DFT-PBEsol run on Tl4HClBr2 in P2/m finished: m_h* (harmonic average over directions) = 0.464 m0, G_H = 6.57 GPa, polycrystalline Young's modulus (Hill) = 17.74 GPa, Hill-averaged Poisson ratio = 0.349, aggregate compressional wave velocity V_P = 2.008 km/s
r²SCAN+D4 run on Mg4CdZnS6 in P2/m, at 8 GPa finished: m_h* (harmonic average over directions) = 0.720 m0
DFT-PBEsol run on orthorhombic-I HfO2 in Pbca, +4.5% shear strain between [001] and [010] finished: m_h* (harmonic average over directions) = 2.141 m0, strain energy = 9.412 meV atom⁻¹, τ_shear = 6.082 GPa
rVV10 run on CH4N2S in P21212, at 0.5 GPa (remark: doubtful) finished: m_h* (harmonic average over directions) = 1.686 m0
SCAN run on CdGeTeO6 in P312 finished: m_h* (harmonic average over directions) = 1.164 m0
DFT (LDA) run on Sb2SO6 in Ccce finished: m_h* (harmonic average over directions) = 1.085 m0
DFT-r2SCAN run on Sr2Cu2HfSe5 in C2/m (remark: doubtful: the gap is so narrow that the bands may be inverted) finished: m_h* (harmonic average over directions) = 0.475 m0
LMBJ run on YLuSi2O7 in C2 finished: m_h* (harmonic average over directions) = 4.292 m0